Calculated properties

* tetragonal TiSrO3, Mn(Ti), charge 0, spin 3/2, about C1 symmetry, nucleus: Ti with 6 O at 1.87 to 2.04 Å, 3.87 Å from the atom with the most spin, mean of 3 alike: r²SCAN on HSE06 geometries (remark: not checked against measurements; some of the distortion may be the host's own; its structure isn't quite that of the measured centre) CQ(⁴⁷Ti) 11.0 MHz
* adsorbate-free Y2O3(111) (bixbyite), ligand transfer O* + CCl4 → O-CCl3* + Cl*, which hands Cl to a top Y atom (originally bonded to 5 O), 1.94 nm² surface cell: RPBE//r²SCAN+rVV10 (remark: not checked against measurements; a lower path may exist; the ligand ends on another atom) activation barrier relative to the adsorbed state 0.35 eV, TS energy relative to separated reactants 0.41 eV, reverse barrier 3.19 eV, highest overall barrier between any state and a later state on the energy profile 0.41 eV
* α-cristobalite SiO2(101) surface with 4.9 single silanol groups/nm², reaction In-O-H* + SiCl4 → In-O-SiCl3* + HCl (next cycle's ligand exchange; following O-H* + InMe3 → O-InMe2* + CH4 and then O-InMe2* + H2O → O-InMe(OH)* + CH4 and then O-InMe(OH)* + H2O → O-In(OH)2* + CH4; the grafted In is bonded to one O and one OH of the surface), 1.63 nm² supercell: transition-state theory on r²SCAN+rVV10 (remark: this method missed its lab check on barriers; a lower path may exist; other bonds change too; the starting surface has a lower form) log₁₀(k / s⁻¹), barrier crossed from an intermediate, 300 °C 3.0, log₁₀(k / s⁻¹), barrier crossed from an intermediate, 400 °C 4.4
* In2O3 (amorphous), In atom (neighbours O at 2.10, 2.11 and 2.19 Å; H at 1.87 and 1.91 Å; nearest metal In at 3.16 Å; 1.87 Å from the defect) at an O vacancy holding two H (charge 0; as two H on metals; the missing O was bonded to 4 In; nearest metals In at 2.1 Å, In at 2.2 Å, In at 2.4 Å, In at 2.9 Å and In at 3.9 Å): DFT-r2SCAN (remark: not checked against measurements; a learned potential made the glass; with the core hole its sign may differ) In 1s XPS binding energy shift (initial-state approximation) referenced to the mean of all In sites in the defect-free film 0.57 eV, initial-state In 1s core-level binding energy shift relative to the same atom in the defect-free structure 0.21 eV
* rutile SnO2, Cu(Sn), spin magnetic moments of 4 and 3 μB in charge states +1 and 0, respectively, metastable in charge state 0: DD-r²SCAN (remark: the spin is unsure; such values missed their lab check) energy released on relaxing charge state +1 from the equilibrium geometry of charge state 0 to its own 1.13 eV, Huang-Rhys parameter for charge state +1, from the relaxed geometry of charge state 0 36, effective phonon energy at charge +1, +1/0 configuration coordinate 26 meV, energy released on relaxing charge state 0 from the equilibrium geometry of charge state +1 to its own 1.15 eV, Huang-Rhys parameter for charge state 0, from the relaxed geometry of charge state +1 33, effective phonon energy at charge 0, +1/0 configuration coordinate 30 meV
* gas-phase dissociative electron attachment e⁻ + VCpF → VF + Cp⁻: r²SCAN-D4//ωB97X-D3(BJ) (remark: not checked against measurements) minimum energy thermochemically required for the reaction at 0 K 2.79 eV
* bare rutile TiO2(110), ordered monolayer of the alcohol C10H5F17O (R-OH → RO* + H*, R = 1H,1H,2H,2H-perfluorodecyl, H* on a surface anion), 3.49 molecules per nm², 2 per cell: BEEF-vdW on rev-vdW-DF2 geometries (remark: this kind of calculation missed its lab check; sensitive to the slab's thickness; such changes were mostly too negative; protons moved, so the layer isn't quite the equation's product) WF shift vs. uncoated substrate (flat-band vacuum-level step) -0.10 eV
* gas-phase reaction WO(OH)3Cl + H2O → WO(OH)4 + HCl: transition-state theory with Eckart tunneling on CCSD(T)//ωB97X-D3(BJ) (remark: the same calculation in ωB97M-V missed its lab check on rates; its basis overbinds saddles with such heavy atoms, so the barrier is probably too low) log10 of the high-pressure-limit rate constant (cm³ molecule⁻¹ s⁻¹) at 100 °C -15.4, log10 of the high-pressure-limit rate constant (cm³ molecule⁻¹ s⁻¹) at 200 °C -15.1, log10 of the high-pressure-limit rate constant (cm³ molecule⁻¹ s⁻¹) at 300 °C -14.8, log10 of the high-pressure-limit rate constant (cm³ molecule⁻¹ s⁻¹) at 400 °C -14.6
* the reaction Ru(cod)(CO)3* → Ru(cod)(CO)2* + CO* on Ru(0001) precovered with 7.5 CO per nm², 1.59 nm² cell, cod: 1,5-cyclooctadiene: harmonic transition-state theory on rev-vdW-DF2 (remark: this method missed its lab check on clean surfaces' barriers; may be too fast, as any rise to the separated fragments isn't counted) log10 of the reactive sticking probability at 300 °C, assuming no blocking by the layer 0.0
* V_O defect in the vicinity of the interface between a-Al2O3 and the (11-20) surface of ZnO, molecular O2 reference state, Fermi level at Ev of ZnO, site bonded to 4 Al lying 3.1 Å into amorphous Al2O3 from interface 1: DFT-r2SCAN (remark: one site in one model; a lower structure may be missing; not checked against measurements) defect formation energy E_f for q = +2 0.20 eV
* wurtzite AlN with O on 6.25% of the anion sites and compensating vacancies on 2.08% of the cation sites, (0001) film at +3% biaxial strain, Al47N45O3 cell, uniform polarization reversal through the layered hexagonal structure: DFT-PBEsol ferroelectric polarization Ps along c, half of the total reversal 2P_s 114.5 μC/cm²
* GaP, Os(Ga), M_tot = 1 μ_B at q = 0, M_tot = 2 μ_B at q = -1: DFT-HSE06 (remark: the spin is unsure; such values missed their lab check) energy released on relaxing charge state 0 from the equilibrium geometry of charge state -1 to its own 0.18 eV, Huang-Rhys parameter for charge state 0, from the relaxed geometry of charge state -1 9.9, effective phonon energy at charge 0, 0/-1 configuration coordinate 17 meV, energy released on relaxing charge state -1 from the equilibrium geometry of charge state 0 to its own 0.17 eV, Huang-Rhys parameter for charge state -1, from the relaxed geometry of charge state 0 9.5, effective phonon energy at charge -1, 0/-1 configuration coordinate 17 meV
* NbB2 (P6/mmm), Hf(Nb): DFT-r2SCAN (remark: not checked against measurements; the ideal crystal is unstable in this method) heat of solution of hafnium (references: bulk Hf and bulk Nb) -0.93 eV
* ordered Mg0.125Zn0.875Se (F-43m), Mn(Mg), ordered alloy, under the most favorable growth conditions for the defect, Δμ_Mn = -1.87 eV and Δμ_Mg = -2.8 eV relative to the elemental phases: r²SCAN with HSE06 band edges (remark: the defect may not keep this charge in a larger cell; not checked against measurements) E_f(q = +2, EF = E_VBM) 0.34 eV, E_f(q = +1, EF = E_VBM) 0.03 eV
* the reaction SiFI3* → SiFI2* + I* on Si-terminated ZrSi2(021) (axes c < a < b): RPBE//rev-vdW-DF2 (remark: not checked against measurements) reaction energy relative to isolated adsorbed species, without coadsorbate interactions -1.29 eV
* AlN, Ti(Al)-Y(Al), charge 0, spin 1/2, about Cs symmetry, nucleus: Al with 4 N at 1.87 to 1.90 Å, 3.17 Å from the atom with the most spin, mean of 2 alike: r²SCAN on HSE06 geometries (remark: the isotropic part lacks core polarization) isotropic hyperfine parameter a for ²⁷Al 16.1 MHz, ²⁷Al dipolar hyperfine coupling b (A∥ = a_iso + 2b) 1.17 MHz
* m-ZrO2, N(O)-Sr(Zr), charge -1, on the O site with 3 Zr at 2.05 to 2.16 Å, atom: Sr with 6 O at 2.29 to 2.64 Å and 1 N at 2.68 Å, part of the defect: HSE06 ΔSCF on r²SCAN geometries (remark: such values missed their lab check, which had only other elements) Sr 3d core-level binding energy shift relative to substitutional Sr on the Zr site in charge state -2 1.28 eV
* Ge(100)-(2×1):H,OH (one of each per dimer, OH at the same end of every dimer in a row), band of the Ge-O stretch of OH bonded to Ge (3 modes per cell) at the reacting site before the step O-H* + MoO2Cl2 → O-MoO2Cl* + HCl, cell area 1.3 nm²: rev-vdW-DF2 mean length of the bonds involved in the stretch 1.837 angstrom
* V_O with 2 Al replacing 2 adjacent Hf near the a-HfO2/a-InGaZnO4 interface, distance from interface 1 into the amorphous HfO2: 5.7 Å: DFT-HSE06 (remark: one site in one model; the defect moves or rebonds away from this site) total spin magnetization in charge state +3 1 Bohr magnetons, Hirshfeld spin on the main spin-bearing atom, O, q = +3 0.57 Bohr magnetons
* amorphous oxide of In and Ga in the atomic ratio 2:1, O atom (bonded to 2 In and 1 Ga; 3.87 Å from the defect) at an O vacancy holding one H (charge -1; as H on metal; the missing O was bonded to 2 In and 2 Ga; nearest metals In at 1.9 Å, Ga at 2.1 Å, In at 2.2 Å, Ga at 2.3 Å and Ga at 3.4 Å): DFT-r2SCAN (remark: not checked against measurements; a learned potential made the glass; it may ionize in a larger cell; metals trap two of the electrons, and in HSE06 such forms are almost never as stable as charge +1; includes a lasting rearrangement of the glass; without the cell's charged background, about 0.2 eV higher per unit of positive charge; with the core hole its sign may differ) O 1s XPS binding energy shift (initial-state approximation) referenced to the mean of all O sites in the defect-free film -0.24 eV, initial-state O 1s core-level binding energy shift relative to the same atom in the defect-free structure -0.12 eV
* isolated Sb adatom on NH-terminated TiN(111) (1 ML NH on the sites of the next N layer), prior to any reaction with the substrate: DFT-PBEsol (remark: the same calculation in r2SCAN+rVV10 missed its lab check; the intact adatom is only metastable; an idealized termination) Eb = E_slab + E_atom − E_slab+atom 1.16 eV
* rhombohedral (R3m) InGaZnO4 in which 4% of the Ga is replaced by W ([W] = 4.9×10²⁰ cm⁻³), Ga and Zn in separate layers, periodic neutral dopants, undoped r2SCAN lattice, site symmetry 3m, no SOC: LAK on r²SCAN geometries (remark: the same calculation in HSE06 missed its lab check; another form is close in energy, and other methods may prefer it) calculated electron-induced band gap change in the pristine host (jellium model, equal carrier density) 0.006 eV, blue shift of the absorption edge of the undoped host at the same electron concentration in jellium 0.773 eV, electron optical effective mass (undoped host, same electron concentration, jellium background) 0.359 mₑ, unscreened ħω_p (undoped host, same electron count, jellium background) 1.37 eV
* amorphous indium gallium zinc oxide with an atomic ratio of In:Ga:Zn = 3:1:1, O atom (neighbours In at 2.07 Å (which has 5 O), In at 2.10 Å (6 O), In at 2.10 Å (5 O)), pristine, quenched model 5: DFT-r2SCAN (remark: not checked against measurements; a learned potential made the glass) O 1s XPS binding energy shift (initial-state approximation) referenced to the mean of all O sites in the defect-free film -0.55 eV
* alpha-Al2O3, C(O)-Si(Al), charge 0, C1 symmetry, atom: the defect's C, with 1 Si and 3 Al as neighbours: DFT-r2SCAN Einstein wavenumber ν̃_E in the stiffest direction with the remaining atoms held fixed 919 cm^-1, Einstein-oscillator wavenumber ν̃_E for one atom vibrating along its second-stiffest axis in an otherwise rigid lattice 763 cm^-1, Einstein-oscillator wavenumber ν̃_E for one atom vibrating along its axis of smallest force constant in an otherwise rigid lattice 553 cm^-1